DFT results

Crystal	Space group	Method	Remark	Result
ordered In<sub>0.75</sub>Ga<sub>0.25</sub>Te<sub>0.5</sub>Se<sub>0.25</sub>S<sub>0.25</sub>	#8	r2SCAN+D3(BJ)	-	mean atomic volume 31 Å³ per atom
VW<sub>3</sub>	#71	HSE	-	density of states within about 0.2 eV of the Fermi energy 0.306 states/eV per atom; mean magnitude of the group velocity on the Fermi surface 8.151 10⁵ m/s
BaMgO<sub>2</sub>	#152	SevenNet-0 (machine-learned potential)	without LO-TO splitting	highest Γ-point phonon frequency 596 1/cm
ZnTi5	P-6m2	GGA-PBEsol	-	enthalpy of formation 0.0 eV atom⁻¹
NaIBr<sub>6</sub>	#148	HSE	-	bulk elastic modulus 9 GPa
ordered TiS<sub>1.5</sub>Te<sub>0.5</sub>	#31	DFT-LDA	-	density of states within about 0.4 eV of the Fermi energy 0.430 states/eV per atom
LaRhTe	#216	r²SCAN	-	mean atomic volume 26 Å³ per atom
CsBC	#187	r²SCAN	-	second-order elastic constant C<sub>33</sub> 204.1 GPa; second-order elastic constant C<sub>44</sub> 39.87 GPa; ν<sub>VRH</sub> 0.214; longitudinal sound speed in the polycrystalline material 6.075 km/s; transverse acoustic velocity v<sub>T</sub> in polycrystalline form 3.664 km/s; Debye temperature from elastic wave velocities 487.5 K